Calculated properties

- Hg4 S3 Te1 in P-43m, #215: LDA (remark: doubtful: it includes the strain energy of another functional's geometry) formation energy referenced to the F-43m phases of HgTe and HgS 23.76 meV per atom
- Hg2 S1 Te1 in P-4m2, #115: Stillinger-Weber (force field) formation energy referenced to the F-43m phases of HgTe and HgS 22.96 meV per atom